r²SCAN gives HfNiGa (space group P-62m) a crystallographic density Dx of 11.24 g/cm3, an energy relative to the most stable decomposition products of -66 meV atom⁻¹, a cohesive energy (E_coh) of 5.31 eV atom⁻¹ and a density of states at the Fermi level of 0.25 per eV per atom. r²SCAN gives trigonal Se2SrTl2 (space group P-3m1) a crystallographic density Dx of 6.53 g/cm3 and a cohesive energy (E_coh) of 3.41 eV atom⁻¹.